orthorhombic Zn3MgO4 [Amm2], +2% uniaxial strain along [100] / PBEsol / hole effective mass (harmonic mean over directions): 0.659 m_0 / E_strain: 1.772 meV/atom / uniaxial stress (tension positive): 2.396 GPa
monoclinic Zn4Te3S [Cm] / PBEsol / hole effective mass (harmonic mean over directions): 0.229 m_0
hexagonal ZnSnSe2 [P-6m2] / r2SCAN+rVV10+SOC / hole effective mass (harmonic mean over directions): 0.393 m_0
monoclinic GaInO3 [Cm], +0.8% uniaxial strain along [001] / PBEsol (remark: doubtful) / hole effective mass (harmonic mean over directions): 1.947 m_0